{"compound": "rhombohedral Sr4RhAg3", "space_group": "R-3m, no. 166", "system": "in the Ca4RhAg3 lattice", "method": "r²SCAN", "density of states within about 0.2 eV of the Fermi energy [states/eV per atom]": 0.492, "arithmetic mean of the Voigt and Reuss shear moduli [GPa]": 24.03, "Young's modulus (Voigt–Reuss–Hill average) [GPa]": 64.89, "C11 [GPa]": 108.1, "C12 [GPa]": 58.91, "C13 [GPa]": 49.93}
{"compound": "tetragonal NaFeP", "space_group": "P4/nmm, no. 129", "system": "under 1.5 GPa", "method": "r²SCAN", "density of states within about 0.2 eV of the Fermi energy [states/eV per atom]": 0.366}
{"compound": "MnPtAl", "space_group": "P63/mmc", "method": "PBEsol", "density of states within about 0.2 eV of the Fermi energy [states/eV per atom]": 0.587, "spin polarisation near the Fermi level [%]": -37.95, "maximum local spin moment [μB]": 3.167}
{"compound": "Sc6ZrTiO2", "space_group": "Cm", "method": "LDA", "density of states within about 0.2 eV of the Fermi energy [states/eV per atom]": 1.212}
{"compound": "monoclinic Hf2Pd3Au4", "space_group": "C2/m, no. 12", "system": "[010] axis strained uniaxially by +1.6%", "method": "GAM", "density of states within about 0.2 eV of the Fermi energy [states/eV per atom]": 0.373}
{"compound": "C15 ZrCr2", "space_group": "Fd-3m, no. 227", "method": "WC", "density of states within about 0.2 eV of the Fermi energy [states/eV per atom]": 0.671}
{"compound": "MgZnPbVO6", "space_group": "R3", "method": "r²SCAN", "density of states within about 0.2 eV of the Fermi energy [states/eV per atom]": 0.364}
{"compound": "orthorhombic Ni5Sn", "space_group": "Cmmm, no. 65", "system": "(001) in-plane biaxial strain of +3%, no out-of-plane cell relaxation", "method": "LDA", "density of states within about 0.2 eV of the Fermi energy [states/eV per atom]": 1.619}
{"compound": "tetragonal Ru2CuNiAl4", "space_group": "P4mm, no. 99", "method": "PBEsol", "density of states within about 0.2 eV of the Fermi energy [states/eV per atom]": 0.534, "arithmetic mean of the Voigt and Reuss shear moduli [GPa]": 70.97, "Young's modulus (Voigt–Reuss–Hill average) [GPa]": 188.0, "C11 [GPa]": 253.2, "C12 [GPa]": 117.2, "C13 [GPa]": 165.2}
{"compound": "rhombohedral CuGePS", "space_group": "R3m, no. 160", "system": "under +4.5% shear between [0001] and [1-100]", "method": "rMS-RPBEl", "density of states within about 0.2 eV of the Fermi energy [states/eV per atom]": 0.046}
{"compound": "tetragonal Hf2VPt", "space_group": "P4/mmm, no. 123", "method": "BEEF-vdW", "density of states within about 0.2 eV of the Fermi energy [states/eV per atom]": 1.075, "average v_F [10⁵ m/s]": 3.426, "Voigt-Reuss-Hill Poisson ratio ν_VRH": 0.339, "v_L (polycrystal) [km/s]": 4.089, "shear sound speed (polycrystalline) [km/s]": 2.019, "Debye temperature (elastic) [K]": 257.5}
{"compound": "hexagonal MgSnSe2", "space_group": "P-6m2, no. 187", "system": "in the MgZnSe2 lattice", "method": "PBEsol", "density of states within about 0.2 eV of the Fermi energy [states/eV per atom]": 0.079, "C11 [GPa]": 126.5, "C12 [GPa]": 182.1, "C13 [GPa]": 35.80, "C33 [GPa]": 159.5, "C44 [GPa]": 10.92}